Crystal	Symmetry	Case	Theory	Remark	Substitution energy E_sub [eV]
Mg₄NiZn	Fmmm	Au replacing Zn, sublattice concentration 1/4	HSE06	-	-1.22
TiPdTe₄	P-3m1	Pb replacing Ti, sublattice concentration 1/4	r2SCAN+SOC	doubtful: it includes the strain energy of another functional's geometry	2.19